Relaxed structures from a DFT study of a Ga vacancy near the interface of Al2O3 on As-terminated In0.5Ga0.5As(001)

They can include metastable forms and reference structures, such as a clean host or a free molecule. Learned potentials proposed many of the starting structures, and made any amorphous part.

A periodic cell (Al58As56Ga23H4In24O81, net moment 1 μB), relaxed in r2SCAN:
246
Lattice="11.849 0 0 0 11.7451 0 -0.5169 -0.4714 31.2563" pbc="T T T"
As 7.951 2.074 0.226
As 4.17 4.729 0.215
As 0.968 0.754 0.25
As 8.159 7.759 0.277
As 10.734 4.901 0.427
H 5.282 5.758 0.36
As 0.756 6.567 0.517
As 3.523 9.382 0.647
As 9.651 9.723 0.644
In 0.022 2.797 1.578
In 5.851 8.752 1.573
Ga 2.71 11.502 1.617
In 5.778 2.984 1.703
Ga 8.576 0.033 1.759
Ga 2.7 5.753 1.935
Ga 9.071 5.982 1.884
In 11.751 8.663 1.911
As 4.171 1.341 3.035
As 10.15 1.42 3.124
As 7.463 4.453 3.132
As 4.275 7.226 3.218
As 7.324 10.196 3.235
As 1.492 4.146 3.322
As 1.468 10.178 3.331
As 10.21 7.322 3.539
Ga 8.769 2.87 4.6
In 11.669 -0.072 4.703
In 5.733 -0.041 4.657
Ga 2.929 2.763 4.712
In 5.83 5.771 4.741
Ga 2.885 8.678 4.696
In -0.042 5.687 4.802
Ga 8.739 8.79 4.806
As 7.408 1.395 6.097
As 1.504 1.338 6.182
As 4.256 4.26 6.189
As 10.12 4.263 6.186
As 1.535 7.231 6.194
As 7.424 7.256 6.238
As 4.213 10.183 6.161
As 10.139 10.212 6.241
Ga 8.761 -0.05 7.624
Ga 2.89 5.767 7.635
In -0.091 2.833 7.658
In 5.858 2.821 7.658
Ga 8.846 5.788 7.693
In -0.09 8.688 7.68
In 5.811 8.742 7.668
Ga 2.845 11.596 7.66
As 4.243 1.332 9.089
As 10.149 1.358 9.1
As 1.515 4.335 9.111
As 7.455 4.311 9.112
As 4.227 7.234 9.101
As 7.443 10.205 9.099
As 10.255 7.205 9.248
As 1.499 10.142 9.172
Ga 2.863 2.82 10.524
In -0.118 -0.101 10.602
In 5.888 -0.058 10.589
Ga 8.844 2.866 10.563
In 5.805 5.755 10.567
Ga 2.924 8.688 10.633
Ga 8.781 8.722 10.59
In 0.061 5.72 10.818
As 7.47 1.445 12.043
As 1.415 1.474 12.004
As 4.248 4.223 11.975
As 7.342 7.277 12.018
As 4.283 10.2 11.98
As 10.173 4.24 12.129
As 10.152 10.164 12.066
As 1.858 7.207 12.382
Ga 2.815 -0.077 13.279
Ga 8.687 5.751 13.401
Ga 8.809 -0.026 13.535
In -0.103 8.643 13.533
In 5.798 2.822 13.574
In 5.695 8.66 13.582
In -0.077 2.851 13.749
As 3.671 7.125 14.531
As 4.106 1.283 14.827
As 1.372 10.385 14.779
As 10.031 7.113 14.881
As 7.402 10.258 14.879
As 7.298 4.445 15.021
As 10.115 1.371 15.183
As 1.516 4.287 15.205
Ga 2.754 8.873 16.088
In 5.58 -0.232 16.343
Ga 8.766 8.738 16.263
In 5.334 5.665 16.421
Ga 2.62 2.468 16.455
Ga 8.647 2.951 16.493
In 11.559 5.67 16.495
In -0.149 -0.227 16.67
As 6.44 7.915 17.383
As 0.718 7.952 17.431
H 8.372 0.335 17.715
As 4.473 3.494 17.713
As 4.523 9.55 17.739
As 2.112 0.471 17.83
As 7.252 1.357 17.757
As 10.597 9.413 17.907
As 9.917 4.512 18.25
H 1.145 7.77 18.876
Al 2.955 3.945 19.425
O 9.574 -0.255 19.71
O 1.352 4.653 19.741
Al -0.226 3.741 19.843
O 6.808 5.889 19.778
Al 6.831 7.829 19.819
O -0.048 1.953 19.948
Al 8.563 5.7 19.949
Al 1.525 1.042 20.08
O 6.877 9.617 20.082
Al 7.419 1.728 20.183
O 4.504 0.342 20.3
O 8.694 7.481 20.366
Al 10.357 1.039 20.481
O 9.087 2.317 20.512
O 3.765 5.16 20.542
Al 8.297 10.642 20.459
O 2.703 2.488 20.638
Al 5.613 10.827 20.641
O 6.051 2.779 20.699
Al 4.452 1.952 20.76
Al 5.418 5.745 20.847
O 7.111 0.143 20.954
Al 2.076 5.838 21.022
O 5.396 7.518 21.04
O 1.101 -0.109 21.306
O 2.584 7.514 21.397
O 11.094 3.861 21.574
O 8.681 4.951 21.58
O 0.336 6.386 21.585
Al 9.792 8.231 21.622
O -0.356 8.888 21.833
O 9.069 9.854 21.844
Al 9.29 3.319 21.997
Al 4.098 8.311 21.991
O 4.711 10.026 22.009
O 10.453 0.721 22.261
Al 6.134 3.328 22.447
O 6.187 5.131 22.378
Al 1.032 7.846 22.38
Al 0.609 10.394 22.366
O 4.367 2.648 22.491
O 1.939 4.758 22.485
O 7.75 2.549 22.633
Al 0.138 4.982 22.611
Al 2.666 3.194 22.733
Al 7.876 5.896 22.897
O 9.248 7.15 22.96
O 1.891 9.388 23.027
Al 9.69 10.834 23.187
Al 11.369 1.825 23.322
O 1.196 2.411 23.3
Al 4.759 10.966 23.576
O 5.854 0.739 23.729
O 10.058 2.984 23.657
O 4.069 7.708 23.698
O 11.363 10.716 23.808
O 8.437 0.008 23.998
Al 7.439 1.466 23.995
O 3.499 0.502 24.108
O 1.198 7.283 24.078
O 7.056 7.054 24.206
O 6.072 3.149 24.298
O 11.405 5.157 24.302
Al 4.598 1.933 24.42
O 8.274 4.849 24.364
O 6.102 10.001 24.366
O 9.022 9.422 24.501
O 3.182 3.288 24.604
Al 8.783 7.7 24.603
Al 2.545 8.552 24.552
Al 5.361 7.173 24.766
O 3.732 9.953 24.842
Al 9.918 4.282 24.878
O -0.08 1.384 25.008
Al 7.688 10.432 24.953
Al 6.647 4.615 25.098
Al 1.483 2.375 25.201
O 5.085 5.469 25.257
Al 0.787 6.059 25.307
Al -0.173 -0.309 25.387
Al 2.985 -0.312 25.662
O 7.865 1.651 25.789
Al 3.573 4.6 25.796
O 2.448 5.885 25.928
O 9.543 6.956 25.948
O 1.318 10.726 25.931
Al 5.29 9.831 25.985
O 4.91 1.959 26.248
O 0.942 3.674 26.229
O 2.424 1.289 26.272
O 5.302 8.07 26.303
O 2.207 8.422 26.315
O 9.826 3.441 26.426
O 10.279 0.006 26.473
Al 9.501 1.644 26.575
O 7.087 10.231 26.591
O 6.798 4.079 26.745
Al 6.526 2.313 26.752
O 0.274 6.687 26.889
O 4.389 11.1 26.866
Al 10.567 7.519 27.238
O 11.123 9.222 27.265
Al 1.114 9.537 27.341
O 3.482 3.839 27.439
Al 3.471 2.019 27.525
Al 2.114 6.962 27.467
Al 1.073 3.64 27.969
Al 5.184 7.595 28.037
Al 10.597 10.796 27.984
O 3.808 6.506 28.237
O 9.354 1.91 28.347
Al 9.665 3.687 28.272
Al 6.736 4.827 28.344
Al 7.665 9.994 28.257
O 6.873 1.998 28.415
O 6.569 6.563 28.434
O 8.388 8.443 28.373
O 0.433 11.111 28.381
O 1.826 2.114 28.606
Al 4.727 11.202 28.633
O 11.321 4.075 28.678
O 1.654 5.263 28.706
O 1.755 8.426 28.66
O 9.024 11.092 28.72
O 8.444 4.884 28.765
O 10.326 6.729 28.837
O 4.684 9.138 28.764
O 4.427 1.321 28.892
Al 3.589 4.872 28.968
O 6.521 11.154 29.005
Al 8.427 6.841 29.104
Al 7.979 0.788 29.193
O 5.399 4.072 29.199
O 2.949 11.016 29.165
Al 1.532 0.442 29.341
Al -0.124 5.689 29.391
Al 3.045 9.256 29.578
Al 5.648 2.334 29.692
H 9.566 9.44 30.471

A periodic cell (Al58As56Ga23H4In24O81, net moment 1 μB), relaxed in r2SCAN:
246
Lattice="11.849 0 0 0 11.7451 0 -0.5169 -0.4714 31.2563" pbc="T T T"
As 0.948 0.741 0.234
As 7.949 2.069 0.236
As 4.149 4.713 0.206
As 8.134 7.742 0.264
As 10.678 4.852 0.412
H 5.258 5.739 0.383
As 0.701 6.518 0.5
As 3.492 9.363 0.643
As 9.621 9.704 0.639
In -0.018 2.768 1.571
In 5.817 8.727 1.564
Ga 2.673 11.479 1.613
Ga 8.543 0.012 1.748
In 5.744 2.954 1.689
Ga 2.651 5.724 1.912
Ga 9.031 5.951 1.871
In 11.716 8.625 1.89
As 4.133 1.317 3.021
As 10.109 1.395 3.113
As 7.415 4.427 3.12
As 4.216 7.198 3.195
As 7.281 10.181 3.217
As 1.448 4.126 3.308
As 1.421 10.144 3.314
As 10.167 7.298 3.523
In 5.687 -0.067 4.646
Ga 8.721 2.843 4.585
Ga 2.883 2.739 4.69
In 5.758 5.733 4.713
Ga 2.836 8.648 4.685
In 11.617 11.636 4.679
In 11.756 5.661 4.789
Ga 8.685 8.765 4.78
As 1.452 1.31 6.137
As 7.359 1.37 6.088
As 4.163 10.159 6.143
As 4.206 4.219 6.18
As 10.061 4.239 6.165
As 1.485 7.2 6.185
As 7.338 7.239 6.186
As 10.071 10.195 6.218
Ga 8.703 -0.075 7.624
In 11.708 2.795 7.616
Ga 2.832 5.722 7.626
Ga 8.739 5.767 7.631
In 11.695 8.671 7.643
Ga 2.794 11.592 7.622
In 5.806 2.781 7.661
In 5.755 8.715 7.656
As 4.19 1.289 9.091
As 10.096 1.344 9.085
As 1.445 4.28 9.077
As 7.389 4.295 9.098
As 4.172 7.203 9.078
As 10.107 7.211 9.143
As 1.43 10.156 9.11
As 7.371 10.187 9.102
Ga 2.837 2.814 10.521
In -0.166 -0.113 10.588
In 5.794 -0.126 10.627
Ga 8.781 2.845 10.551
In -0.093 5.747 10.637
In 5.731 5.721 10.578
Ga 2.8 8.651 10.557
Ga 8.71 8.708 10.596
As 1.413 1.424 11.998
As 7.397 1.427 12.021
As 4.135 4.259 12.01
As 7.295 7.237 12.028
As 4.203 10.078 12.005
As 10.134 4.24 12.071
As 1.543 7.19 12.094
As 10.104 10.165 12.061
Ga 2.794 -0.136 13.305
Ga 8.671 5.726 13.404
Ga 8.761 -0.015 13.523
In -0.131 8.638 13.532
In 5.777 2.876 13.553
In -0.083 2.861 13.651
In 5.635 8.547 13.651
As 3.697 6.982 14.734
As 4.153 1.25 14.795
As 1.445 10.269 14.838
As 9.999 7.129 14.883
As 7.389 10.224 14.854
As 7.296 4.454 15.045
As 10.136 1.384 15.136
As 1.436 4.237 15.294
Ga 2.88 8.79 16.221
Ga 8.765 8.766 16.299
In 5.643 -0.228 16.35
Ga 2.821 2.518 16.435
In 5.365 5.771 16.442
Ga 8.673 2.956 16.465
In 11.529 5.77 16.541
In -0.146 11.493 16.597
As 0.746 7.99 17.509
As 6.532 7.955 17.483
H 8.423 0.34 17.718
As 7.308 1.369 17.749
As 2.041 0.617 17.79
As 4.578 3.544 17.765
As 10.611 9.456 17.927
As 4.656 9.594 17.86
As 9.954 4.505 18.263
H 1.063 7.724 18.969
Al 2.997 3.96 19.431
O 9.584 -0.24 19.741
O 1.39 4.663 19.749
O 6.857 5.894 19.818
Al -0.184 3.747 19.859
Al 6.892 7.835 19.887
O -0.012 1.957 19.97
Al 8.611 5.705 19.973
Al 1.568 1.06 20.111
Al 7.451 1.74 20.176
O 6.925 9.607 20.168
O 4.486 0.357 20.304
O 8.752 7.482 20.393
Al 10.386 1.049 20.497
O 9.117 2.33 20.522
Al 8.31 10.664 20.508
O 2.732 2.501 20.645
O 3.801 5.164 20.563
Al 5.596 10.814 20.586
O 6.088 2.791 20.707
Al 4.487 1.967 20.76
O 7.098 0.162 20.928
Al 5.456 5.747 20.872
Al 2.111 5.843 21.036
O 5.434 7.514 21.078
O 1.142 -0.118 21.304
O 2.615 7.521 21.405
O 11.131 3.864 21.589
O 8.723 4.957 21.604
O 0.367 6.392 21.596
Al 9.829 8.243 21.649
O -0.32 8.895 21.845
O 9.111 9.869 21.873
Al 9.322 3.323 22.014
Al 4.127 8.318 22.003
O 4.719 10.036 22
O 10.491 0.734 22.276
O 6.224 5.13 22.402
Al 1.065 7.851 22.39
Al 0.642 10.399 22.378
O 4.401 2.658 22.496
Al 6.169 3.329 22.458
O 1.969 4.767 22.5
O 7.785 2.552 22.648
Al 0.168 4.991 22.625
Al 2.702 3.205 22.744
Al 7.911 5.901 22.916
O 9.28 7.16 22.982
O 1.922 9.392 23.038
Al 9.727 10.847 23.211
Al 11.402 1.841 23.334
O 1.231 2.418 23.304
Al 4.786 10.973 23.566
O 5.883 0.743 23.741
O 10.09 2.995 23.674
O 4.094 7.714 23.71
O 11.399 10.725 23.822
O 8.463 0.017 24.006
Al 7.465 1.475 24.011
O 3.525 0.51 24.109
O 1.225 7.288 24.088
O 7.084 7.062 24.22
O 6.103 3.149 24.31
O 11.432 5.166 24.314
Al 4.627 1.936 24.428
O 8.302 4.854 24.381
O 6.127 10.002 24.36
O 9.052 9.433 24.524
O 3.214 3.295 24.612
Al 8.807 7.711 24.619
Al 2.575 8.558 24.56
Al 5.388 7.181 24.775
O 3.76 9.962 24.843
Al 9.946 4.291 24.897
O -0.044 1.395 25.015
Al 7.708 10.439 24.953
Al 6.671 4.62 25.106
Al 1.516 2.384 25.207
O 5.112 5.476 25.264
Al 0.814 6.066 25.319
Al -0.139 -0.295 25.4
Al 3.014 -0.304 25.664
O 7.892 1.657 25.804
Al 3.6 4.608 25.804
O 2.476 5.893 25.936
O 1.349 10.733 25.936
O 9.568 6.957 25.956
Al 5.312 9.841 25.982
O 0.973 3.684 26.233
O 2.451 1.296 26.277
O 4.934 1.961 26.256
O 5.324 8.083 26.309
O 2.234 8.429 26.321
O 9.853 3.448 26.444
O 10.309 0.023 26.482
Al 9.524 1.655 26.594
O 7.104 10.246 26.59
Al 6.55 2.318 26.761
O 6.815 4.082 26.752
O 0.298 6.693 26.902
O 4.409 11.103 26.872
Al 10.589 7.532 27.24
O 11.145 9.233 27.264
Al 1.138 9.543 27.343
O 3.508 3.845 27.446
Al 3.496 2.025 27.531
Al 2.144 6.97 27.473
Al 1.099 3.647 27.973
Al 5.207 7.607 28.042
Al 10.62 10.805 27.989
O 3.835 6.514 28.244
Al 9.689 3.696 28.295
Al 6.756 4.835 28.347
Al 7.685 10.005 28.254
O 9.376 1.919 28.366
O 6.895 2.007 28.425
O 6.59 6.57 28.426
O 8.403 8.452 28.369
O 0.459 11.116 28.378
O 1.847 2.12 28.611
Al 4.747 11.206 28.639
O 11.349 4.09 28.682
O 1.682 5.278 28.7
O 1.773 8.431 28.663
O 9.044 11.1 28.72
O 8.463 4.898 28.763
O 10.343 6.744 28.835
O 4.702 9.145 28.776
O 4.448 1.326 28.897
Al 3.616 4.879 28.972
O 6.542 11.16 29.009
Al 8.442 6.848 29.097
Al 7.998 0.793 29.203
O 5.421 4.083 29.211
O 2.97 11.023 29.176
Al 1.55 0.448 29.346
Al -0.089 5.716 29.357
Al 3.06 9.262 29.583
Al 5.666 2.341 29.699
H 9.529 9.43 30.466

A periodic cell (Al58As56Ga23H4In24O81, charge +1), relaxed in r2SCAN:
246
Lattice="11.849 0 0 0 11.7451 0 -0.5169 -0.4714 31.2563" pbc="T T T"
As 0.956 0.697 0.241
As 4.143 4.657 0.213
As 7.959 2.041 0.257
As 8.137 7.7 0.278
As 10.652 4.78 0.418
H 5.252 5.674 0.431
As 0.671 6.449 0.517
As 3.486 9.304 0.633
As 9.618 9.661 0.662
In 11.815 2.706 1.579
In 5.808 8.677 1.562
Ga 2.667 11.411 1.619
In 5.732 2.877 1.704
Ga 8.53 11.705 1.761
Ga 2.634 5.655 1.916
Ga 9.024 5.887 1.882
In 11.701 8.555 1.912
As 4.131 1.224 3.051
As 10.098 1.333 3.125
As 7.398 4.364 3.129
As 4.2 7.136 3.191
As 7.27 10.114 3.233
As 1.433 4.054 3.321
As 1.418 10.072 3.326
As 10.151 7.227 3.551
Ga 8.7 2.773 4.583
Ga 2.871 2.657 4.687
In 5.736 5.672 4.706
Ga 2.828 8.567 4.691
In 5.668 11.567 4.692
In 11.597 11.556 4.673
In 11.752 5.59 4.806
Ga 8.659 8.692 4.797
As 1.452 1.209 6.14
As 7.34 1.299 6.093
As 4.186 4.151 6.175
As 10.03 4.181 6.168
As 1.494 7.124 6.214
As 7.302 7.164 6.209
As 4.177 9.996 6.209
As 10.059 10.119 6.222
In 11.671 2.698 7.561
In 5.819 2.76 7.638
Ga 2.872 5.662 7.639
Ga 8.693 5.697 7.64
In 11.684 8.597 7.635
Ga 2.776 11.449 7.602
Ga 8.678 11.591 7.605
In 5.714 8.511 7.795
As 4.201 1.193 9.033
As 10.1 1.251 9.058
As 1.384 4.26 9.051
As 7.347 4.255 9.134
As 10.07 7.16 9.125
As 1.456 10.015 9.144
As 7.332 10.124 9.095
As 4.215 6.908 9.315
Ga 2.489 2.448 10.168
Ga 8.748 2.749 10.469
In 11.662 11.517 10.541
In 11.622 5.655 10.617
Ga 2.839 8.518 10.596
Ga 8.674 8.66 10.568
In 5.796 11.565 10.64
In 5.686 5.282 10.967
As 1.352 1.38 11.995
As 7.363 1.433 12.001
As 7.261 7.179 11.987
As 4.173 10.049 12.012
As 10.046 10.15 12.046
As 10.01 4.204 12.051
As 1.339 7.162 12.114
In 5.751 3.228 13.136
Ga 2.839 -0.089 13.299
Ga 8.647 5.773 13.431
Ga 8.753 0.024 13.459
As 2.719 5.618 13.516
In -0.194 2.871 13.584
In 5.761 8.635 13.575
In -0.224 8.718 13.571
As 4.191 1.515 14.567
As 1.408 10.353 14.788
As 9.936 7.207 14.906
As 7.391 10.324 14.851
As 7.274 4.456 15.004
As 3.923 7.174 14.977
As 10.112 1.401 15.124
As 1.307 4.365 15.189
In 5.603 -0.026 16.22
Ga 2.837 2.603 16.33
Ga 8.736 8.86 16.32
Ga 2.784 8.987 16.283
Ga 8.643 2.969 16.43
In -0.114 -0.153 16.598
In 5.523 5.76 16.564
In 11.447 5.898 16.571
As 0.722 8.08 17.526
As 6.524 8.056 17.474
H 8.383 0.353 17.692
As 2.125 0.669 17.698
As 4.566 3.581 17.723
As 7.293 1.409 17.753
As 4.644 9.762 17.756
As 10.603 9.565 17.924
As 9.956 4.534 18.255
H 1.064 7.83 18.98
Al 3.008 3.995 19.417
O 9.592 -0.176 19.72
O 1.404 4.711 19.735
O 6.864 5.952 19.794
O 0 2.005 19.926
Al -0.166 3.794 19.855
Al 6.897 7.897 19.881
Al 1.583 1.104 20.025
Al 8.617 5.758 19.969
Al 7.458 1.792 20.197
O 6.928 9.673 20.153
O 4.522 0.386 20.307
O 8.759 7.536 20.379
Al 10.405 1.106 20.484
O 9.129 2.386 20.51
O 2.755 2.52 20.549
O 3.817 5.203 20.541
Al 8.333 10.715 20.495
Al 5.641 10.88 20.65
O 6.075 2.828 20.703
Al 4.477 1.993 20.774
Al 5.466 5.797 20.86
O 7.136 0.214 20.958
Al 2.129 5.879 21.031
O 5.441 7.567 21.062
O 1.151 -0.088 21.216
O 2.632 7.557 21.395
O 11.147 3.903 21.583
O 8.731 5.005 21.595
O 0.383 6.43 21.59
Al 9.845 8.285 21.642
O -0.302 8.937 21.817
O 9.132 9.914 21.854
Al 9.332 3.37 22.011
Al 4.137 8.361 22.007
O 4.745 10.076 22.019
O 10.513 0.792 22.26
Al 0.667 10.45 22.332
O 6.23 5.176 22.386
Al 1.08 7.897 22.375
O 4.381 2.704 22.491
Al 6.164 3.374 22.454
O 1.983 4.809 22.5
O 7.787 2.599 22.633
Al 0.178 5.035 22.625
Al 2.717 3.273 22.834
Al 7.916 5.943 22.919
O 9.294 7.2 22.972
O 1.945 9.441 23.011
Al 9.744 10.886 23.199
Al 11.41 1.888 23.34
O 1.245 2.457 23.33
Al 4.801 11.011 23.584
O 5.893 0.787 23.722
O 10.097 3.046 23.671
O 4.107 7.747 23.708
O 11.425 10.771 23.788
O 8.483 0.061 23.995
Al 7.478 1.515 24
O 3.541 0.544 24.126
O 1.233 7.345 24.078
O 7.097 7.114 24.205
O 6.104 3.187 24.301
O -0.4 5.205 24.318
Al 4.646 1.964 24.447
O 8.305 4.893 24.385
O 6.149 10.057 24.374
O 9.076 9.477 24.508
O 3.233 3.33 24.643
Al 8.824 7.755 24.611
Al 2.586 8.605 24.554
Al 5.403 7.213 24.774
O 3.778 9.993 24.845
Al 9.956 4.336 24.905
O -0.051 1.421 25.019
Al 7.737 10.485 24.96
Al 6.682 4.64 25.121
Al 1.51 2.396 25.24
O 5.128 5.51 25.273
Al 0.818 6.133 25.313
Al -0.133 -0.278 25.385
Al 3.027 -0.282 25.676
O 7.901 1.683 25.8
Al 3.616 4.646 25.83
O 2.472 5.915 25.934
O 9.584 6.994 25.946
O 1.358 10.751 25.922
Al 5.339 9.869 25.992
O 2.463 1.313 26.295
O 4.954 1.979 26.266
O 0.974 3.684 26.266
O 5.342 8.11 26.311
O 2.248 8.452 26.315
O 9.859 3.477 26.445
O 10.316 0.036 26.474
Al 9.541 1.678 26.585
O 7.137 10.264 26.596
Al 6.567 2.33 26.782
O 6.821 4.096 26.763
O 0.305 6.728 26.906
O 4.425 11.122 26.882
Al 10.59 7.561 27.251
O 11.157 9.258 27.268
Al 1.149 9.565 27.338
Al 3.511 2.045 27.547
O 3.527 3.866 27.46
Al 2.154 6.994 27.474
Al 1.107 3.657 27.999
Al 5.22 7.624 28.043
Al 10.641 10.833 27.99
O 3.846 6.529 28.242
Al 9.7 3.709 28.301
Al 7.713 10.016 28.262
O 9.391 1.931 28.359
O 6.913 2.03 28.448
Al 6.765 4.85 28.359
O 6.602 6.587 28.427
O 8.427 8.46 28.376
O 0.484 11.141 28.37
O 1.868 2.135 28.636
Al 4.766 11.219 28.65
O 11.357 4.104 28.7
O 1.692 5.297 28.712
O 1.786 8.453 28.658
O 9.069 11.112 28.733
O 8.475 4.913 28.767
O 10.357 6.756 28.842
O 4.719 9.16 28.782
O 4.469 1.34 28.904
Al 3.627 4.896 28.986
O 6.563 11.172 29.009
Al 8.454 6.855 29.104
Al 8.015 0.802 29.21
O 5.435 4.103 29.232
O 2.994 11.037 29.199
Al 1.57 0.457 29.36
Al -0.073 5.732 29.359
Al 3.076 9.272 29.587
Al 5.676 2.357 29.718
H 9.53 9.397 30.491

A periodic cell (Al58As56Ga23H4In24O81, charge +1), relaxed in r2SCAN:
246
Lattice="11.849 0 0 0 11.7451 0 -0.5169 -0.4714 31.2563" pbc="T T T"
As 0.958 0.741 0.248
As 7.949 2.069 0.224
As 4.157 4.731 0.207
As 8.155 7.753 0.268
As 10.697 4.88 0.416
H 5.265 5.761 0.363
As 0.72 6.54 0.485
As 9.642 9.718 0.632
As 3.514 9.39 0.653
In 5.853 8.754 1.548
In 0.007 2.791 1.566
Ga 2.697 11.508 1.633
Ga 8.562 0.03 1.735
In 5.763 2.979 1.667
Ga 2.665 5.746 1.906
Ga 9.056 5.974 1.884
In 11.748 8.65 1.875
As 4.163 1.345 3.022
As 10.13 1.421 3.105
As 7.435 4.445 3.112
As 4.235 7.228 3.179
As 7.307 10.204 3.217
As 1.472 4.146 3.309
As 1.445 10.163 3.323
As 10.201 7.331 3.523
In 5.72 -0.039 4.645
Ga 8.749 2.87 4.586
Ga 2.913 2.76 4.692
In 5.789 5.761 4.705
Ga 2.869 8.67 4.695
In 11.642 11.669 4.677
In -0.064 5.689 4.787
Ga 8.72 8.8 4.778
As 1.489 1.33 6.14
As 7.395 1.392 6.091
As 4.202 10.191 6.148
As 4.25 4.236 6.178
As 10.095 4.261 6.164
As 1.527 7.212 6.192
As 7.37 7.265 6.172
As 10.106 10.229 6.224
Ga 8.742 -0.04 7.642
In -0.102 2.821 7.618
Ga 2.874 5.728 7.638
Ga 8.773 5.798 7.625
In -0.101 8.706 7.638
Ga 2.837 11.624 7.642
In 5.852 2.804 7.678
In 5.8 8.744 7.653
As 4.241 1.321 9.122
As 10.146 1.371 9.1
As 1.484 4.289 9.091
As 7.443 4.319 9.103
As 4.224 7.221 9.067
As 10.154 7.234 9.119
As 1.491 10.172 9.12
As 7.419 10.206 9.111
In -0.099 -0.086 10.593
Ga 2.895 2.861 10.572
Ga 8.845 2.89 10.573
In 5.752 5.721 10.579
In -0.045 5.809 10.64
Ga 2.798 8.599 10.571
Ga 8.793 8.735 10.588
In 5.825 -0.135 10.652
As 1.482 1.425 12.027
As 7.46 1.435 12.007
As 7.384 7.227 11.997
As 4.246 10.027 12.031
As 10.223 4.259 12.102
As 4.124 4.371 12.068
As 1.663 7.091 12.119
As 10.206 10.164 12.074
Ga 2.866 -0.153 13.327
Ga 8.762 5.762 13.411
Ga 8.908 0.064 13.498
In 5.785 2.881 13.488
In -0.041 8.564 13.525
In 5.927 8.711 13.598
In 0.072 2.939 13.709
As 4.139 1.31 14.796
As 10.063 7.138 14.934
As 1.515 10.22 14.854
As 7.535 10.369 14.875
As 7.42 4.356 15.016
As 10.274 1.417 15.127
As 1.654 4.313 15.295
As 4.698 7.518 15.742
In 5.763 -0.027 16.305
Ga 8.846 8.848 16.299
Ga 2.615 2.368 16.48
Ga 8.829 2.948 16.486
In 5.37 5.128 16.485
In -0.211 5.705 16.522
Ga 2.827 9.117 16.634
In -0.11 11.472 16.603
As 6.371 8.258 17.434
As 0.742 7.985 17.615
H 8.526 0.36 17.74
As 7.437 1.411 17.762
As 2.097 0.403 17.871
As 4.487 3.146 17.901
As 10.619 9.477 17.992
As 4.675 10.061 18.031
As 9.974 4.535 18.247
H 1.013 7.733 19.085
Al 2.927 3.917 19.46
O 1.342 4.652 19.726
O 6.799 5.888 19.729
O 9.55 -0.272 19.751
O -0.029 1.926 19.947
Al -0.219 3.713 19.858
Al 8.562 5.682 19.942
Al 6.817 7.799 19.877
Al 1.555 1.021 20.138
O 6.897 9.559 20.123
Al 7.439 1.731 20.208
O 8.686 7.457 20.361
O 4.37 0.367 20.466
Al 10.375 1.011 20.5
O 9.115 2.307 20.515
O 3.76 5.156 20.504
Al 8.254 10.636 20.496
Al 5.498 10.796 20.51
O 2.664 2.504 20.695
O 6.075 2.795 20.699
Al 4.455 2.002 20.763
Al 5.42 5.71 20.836
O 7.026 0.13 20.858
Al 2.068 5.836 21.02
O 5.386 7.476 21.047
O 1.075 -0.14 21.321
O 2.578 7.506 21.395
O 11.1 3.849 21.579
O 8.675 4.933 21.567
O 0.331 6.372 21.585
Al 9.776 8.225 21.63
O 11.478 8.869 21.844
O 9.056 9.846 21.865
Al 9.3 3.307 22.003
Al 4.094 8.29 21.998
O 4.694 9.99 21.974
O 10.457 0.71 22.279
O 6.198 5.123 22.363
Al 1.022 7.827 22.393
Al 0.592 10.37 22.389
O 4.381 2.694 22.488
Al 6.148 3.322 22.456
O 1.946 4.754 22.476
O 7.758 2.52 22.617
Al 0.146 4.97 22.619
Al 2.663 3.184 22.726
Al 7.878 5.881 22.898
O 9.236 7.138 22.958
O 1.873 9.364 23.038
Al 9.685 10.815 23.209
Al 11.366 1.816 23.338
O 1.186 2.419 23.304
Al 4.754 10.964 23.525
O 5.851 0.739 23.718
O 10.055 2.976 23.663
O 4.062 7.687 23.702
O 11.356 10.699 23.828
O 8.425 -0.003 23.994
Al 7.436 1.46 24.001
O 3.496 0.502 24.088
O 1.196 7.253 24.087
O 7.051 7.033 24.214
O 6.094 3.139 24.302
O 11.405 5.143 24.304
O 6.089 9.994 24.34
Al 4.599 1.927 24.415
O 8.278 4.835 24.357
O 9.011 9.409 24.509
O 3.181 3.28 24.603
Al 8.775 7.687 24.605
Al 2.542 8.536 24.555
Al 5.355 7.159 24.769
O 3.723 9.949 24.82
Al 9.919 4.274 24.885
Al 7.669 10.42 24.94
O -0.076 1.379 25.017
Al 6.654 4.613 25.104
Al 1.486 2.377 25.199
O 5.087 5.454 25.256
Al 0.793 6.024 25.322
Al -0.17 -0.313 25.399
Al 2.983 -0.316 25.644
O 7.87 1.643 25.792
Al 3.576 4.588 25.795
O 2.462 5.882 25.934
O 9.547 6.937 25.94
O 1.321 10.723 25.936
Al 5.272 9.828 25.958
O 4.911 1.953 26.242
O 0.948 3.687 26.222
O 2.424 1.286 26.262
O 5.293 8.069 26.297
O 2.205 8.416 26.316
O 9.828 3.434 26.433
O 10.278 0.003 26.477
Al 9.501 1.638 26.583
O 7.067 10.229 26.576
Al 6.528 2.307 26.747
O 6.801 4.072 26.747
O 0.277 6.666 26.904
O 4.376 11.089 26.857
Al 10.57 7.514 27.224
O 11.124 9.215 27.255
Al 1.115 9.531 27.341
O 3.483 3.828 27.439
Al 3.472 2.008 27.516
Al 2.127 6.958 27.465
Al 1.077 3.634 27.965
Al 5.188 7.594 28.032
Al 10.591 10.784 27.982
O 3.815 6.503 28.24
Al 7.654 9.994 28.239
Al 9.667 3.683 28.279
Al 6.736 4.821 28.345
O 9.353 1.907 28.355
O 6.872 1.993 28.412
O 6.569 6.557 28.427
O 8.375 8.442 28.359
O 0.427 11.098 28.385
O 1.819 2.103 28.599
Al 4.721 11.19 28.622
O 11.325 4.08 28.673
O 1.665 5.258 28.699
O 1.753 8.415 28.662
O 9.016 11.085 28.712
O 8.444 4.884 28.764
O 10.319 6.735 28.825
O 4.682 9.133 28.769
O 4.422 1.31 28.885
Al 3.594 4.866 28.96
O 6.516 11.152 28.998
Al 8.423 6.839 29.084
Al 7.976 0.781 29.186
O 5.399 4.066 29.201
O 2.946 11.007 29.167
Al 1.528 0.433 29.335
Al -0.107 5.709 29.338
Al 3.043 9.247 29.576
Al 5.643 2.323 29.68
H 9.539 9.44 30.455
